Calculated properties

We ran GGA-PBEsol on TiNi3 (I4/mmm) and found that its formation energy per atom is -0.4 eV per atom. As measured, TiNi3 (P63/mmc) has a formation enthalpy of -138.8 kJ/mol (298 K). When CsRbPdSe2 (C2/m) (C2/m order with 43% unlike pairs) is calculated with GGA-PBEsol, the formation energy per atom is -0.9 eV per atom.